Computed values

[hybrid DFT (HSE06)] ZrO2 on Al2O3 (both amorphous), O atom (bonded to 3 Al at 1.75 to 1.96 Å; 4.3 Å from the defect's centre; 4.7 Å into the amorphous Al2O3 from the interface) at an O vacancy (charge +2; 3.0 Å into the amorphous Al2O3 from the interface) in a stack (remark: one small model of the interface; includes a wider rearrangement of the stack): oxygen partial atomic charge (IAO scheme, ground state) = -0.89 e
[hybrid DFT (HSE06)] amorphous Al2O3 on amorphous SiO2, O atom (bonded to 2 Si at 1.61 to 1.62 Å with an angle of 122°; 3.4 Å from the defect's centre; 1.7 Å into the amorphous SiO2 from the interface) at interstitial H (charge -1; 3.8 Å into the amorphous SiO2 from the interface) in a stack (remark: one small model of the interface; atoms move off their sites): oxygen partial atomic charge (IAO scheme, ground state) = -0.91 e